Compound  Space group  System  Theory  Remark  Result
K2CrOF5  C2/c  neutral helium interstitial, supercell size: 36 atoms  GGA-PBEsol  -  theoretical gap between filled and empty levels 0.948 eV
Cd5Zn2STe6  P1  neutral cadmium monovacancy (site 4 of 5), supercell size: 28 atoms  HSE  doubtful: the run may have ended in a false, metastable or unconverged electronic or spin state  theoretical gap between filled and empty levels 0.000 eV
copper tungsten oxide Cu2WO4  P-1  beryllium dopant on a copper site (site 1 of 5), 1 of 8 replaced  DD-r²SCANH  -  theoretical gap between filled and empty levels 1.450 eV; net spin moment of the cell 1 μB
In3NP2  Imm2  silicon dopant on a phosphorus site, 1 of 10 replaced  r²SCAN  -  theoretical gap between filled and empty levels 0.000 eV
SnGe9Si2  Cm  neutral antisite tin on the silicon sublattice (site 2 of 2), supercell size: 36 atoms  GGA-PBEsol  -  theoretical gap between filled and empty levels 0.000 eV
ordered In0.75Ga0.25P0.25As0.75  P1  -  GGA-PBEsol  doubtful: the k-points may have missed a band edge, or a crossing of bands  theoretical gap between filled and empty levels 0.039 eV
thallium chromium lead oxide Tl2Cr2PbO8  R-3m  germanium dopant on a chromium site, 1 of 4 replaced  PBEsol+U  -  theoretical gap between filled and empty levels 0.660 eV
calcium chromium fluoride CaCrF6  R-3  neutral calcium monovacancy, supercell size: 32 atoms  HSE  -  theoretical gap between filled and empty levels 0.069 eV; net spin moment of the cell 6 μB; largest spin moment on one atom 1.929 μB
B-V2O5  C2/c  selenium dopant on a vanadium site, 1 of 8 replaced  r²SCAN+rVV10  -  theoretical gap between filled and empty levels 0.070 eV
VB2F8  C2/m  oxygen dopant on a fluorine site (site 3 of 3), dopant: O, 12.5%  HSE06+D3(BJ)  -  theoretical gap between filled and empty levels 3.799 eV; net spin moment of the cell 2 μB; largest spin moment on one atom 1.924 μB
Mg2V2O7  P-1  As substituting for O (site 2 of 7), 3.57% As  HSE  -  theoretical gap between filled and empty levels 1.992 eV; net spin moment of the cell 3 μB; largest spin moment on one atom 1.049 μB
ZrSe2Br2  P-1  neutral bromine self-interstitial, supercell size: 30 atoms  DD-r²SCANH  -  theoretical gap between filled and empty levels 1.265 eV; net spin moment of the cell 1 μB; largest spin moment on one atom 0.327 μB
In3Ga3N5As  P3m1  carbon dopant on a nitrogen site (site 2 of 5), 1 of 20 replaced  GGA-PBEsol  -  theoretical gap between filled and empty levels 0.000 eV
ordered InGa0.5Al0.5O3  P1  neutral indium monovacancy (4-fold site), supercell size: 30 atoms  HSE06@PBE  -  theoretical gap between filled and empty levels 1.379 eV; net spin moment of the cell 3 μB; largest spin moment on one atom 0.450 μB
barium tin oxide Ba3SnO  Imma  nitrogen dopant on an oxygen site, 1 of 6 replaced  HSE  -  theoretical gap between filled and empty levels 0.000 eV
ordered In0.5Ga0.25Al0.25P  Pc  neutral antisite indium on the phosphorus sublattice (next to 1 Al, 2 Ga and 1 In), supercell size: 32 atoms  PBEsol+D3  doubtful: the moment doesn't fit the electron count, so bands are partly filled on this k-mesh  theoretical gap between filled and empty levels 0.000 eV
aluminum niobium oxide AlNbO4  I4_1md  cadmium dopant on an aluminum site, 1 of 6 replaced  HSE  -  theoretical gap between filled and empty levels 2.008 eV; net spin moment of the cell 1 μB; largest spin moment on one atom 0.821 μB
CoO8Cl2  -  selenium dopant on a chlorine site in a sheet, 1 of 6 replaced  HSE  -  theoretical gap between filled and empty levels 0.940 eV; net spin moment of the cell 10 μB; largest spin moment on one atom 3.128 μB
Al2SiS  I-42d  zinc dopant on an aluminum site, 1 of 32 replaced  r²SCAN0  -  theoretical gap between filled and empty levels 1.612 eV; net spin moment of the cell 1 μB; largest spin moment on one atom 0.114 μB
Cu2CdGeTe4  I-42m  Sb substituting for Cu, 1 in 8  WC  -  theoretical gap between filled and empty levels 0.000 eV
ordered Sn0.125Ge0.3125Si0.5625  P1  neutral silicon monovacancy (site 2 of 9), supercell size: 32 atoms  optB88-vdW  -  theoretical gap between filled and empty levels 0.000 eV
titanium sulfide TiS2  I4_1/amd  aluminum dopant on a titanium site, 1 of 8 replaced  TM  -  theoretical gap between filled and empty levels 0.000 eV
Sn3Ge11Si2  P3m1  -  SCAN+rVV10  -  theoretical gap between filled and empty levels 0.000 eV
MoO2Cl2  Cc  neutral chlorine monovacancy (site 2 of 2), supercell size: 30 atoms  HISS  -  theoretical gap between filled and empty levels 2.260 eV; net spin moment of the cell 1 μB
ordered VW0.5Mo0.5Te4  P3m1  neutral vanadium monovacancy (site 1 of 2), supercell size: 48 atoms  r²SCAN+rVV10  doubtful: the moment doesn't fit the electron count, so bands are partly filled on this k-mesh  theoretical gap between filled and empty levels 0.000 eV
ordered Hg0.6Zn0.4Se0.4Te0.6  Cm  neutral zinc monovacancy (next to 2 Se and 2 Te), supercell size: 30 atoms  GGA-PBEsol  -  theoretical gap between filled and empty levels 0.000 eV
HgZn2SeTe2  Cm  iodine dopant on a tellurium site (site 3 of 4), dopant: I, 12.5%  BEEF-vdW  -  theoretical gap between filled and empty levels 0.000 eV
6H-ZnS  -  scandium dopant on a zinc site (site 2 of 3), 1 of 18 replaced  HSE  -  theoretical gap between filled and empty levels 0.000 eV; net spin moment of the cell 1 μB
In2Ga2SeTe3  P3m1  neutral Ga-on-In antisite (site 2 of 2), 32-atom cell  PBEsol+D3(BJ)  -  theoretical gap between filled and empty levels 0.146 eV
hexagonal Ga2S3  -  germanium dopant on a gallium site (site 2 of 2), 1 of 12 replaced  r²SCAN+rVV10  -  theoretical gap between filled and empty levels 0.000 eV
ordered WS0.5Te1.5  P-3m1  niobium dopant on a tungsten site (next to 6 Te), dopant: Nb, 8.33%  r²SCAN  -  theoretical gap between filled and empty levels 0.000 eV
TlMo2O2Cl7  Pmmn  neutral chlorine monovacancy (site 1 of 3), supercell size: 24 atoms  HSE  -  theoretical gap between filled and empty levels 0.630 eV; net spin moment of the cell 3 μB; largest spin moment on one atom 0.867 μB